With r2SCAN+D3(BJ), we obtain for hexagonal Sc3PdAl3Si2 [P-62m, #189] an E_form of -0.9 eV atom⁻¹.

With SevenNet-0 (machine-learned potential), we obtain for tetragonal CuIn [I4/m, #87] (remark: doubtful: it relaxed to a cell whose proportions differ from the given one's by over 8%) an E_form of 0.1 eV atom⁻¹.

With PET-OMat-S (machine-learned potential), we obtain for orthorhombic Ba3Au3In6SiGe2 [Fmm2, #42] an E_form of -0.5 eV atom⁻¹.

With DFT (PBEsol), we obtain for monoclinic RbTlIn2I4 [P2/m, #10] an E_form of -0.9 eV atom⁻¹.

With DFT (PBEsol), we obtain for Zr4Co3NiSi4 [Pm] an E_form of -0.9 eV atom⁻¹.

With DFT (PBEsol), we obtain for tetragonal Fe3Pt2Ni7 [P-4m2, #115] an E_form of -0.1 eV atom⁻¹.

With AM05, we obtain for Sn5Si3Ge2 [Cm] (remark: doubtful: it includes the strain energy of another functional's geometry) an E_form of 0.1 eV atom⁻¹.

With HSE06 hybrid DFT, we obtain for Co8LiZn3Ge4 [I4/mmm] (remark: doubtful: it includes the strain energy of another functional's geometry) an E_form of 0.1 eV atom⁻¹.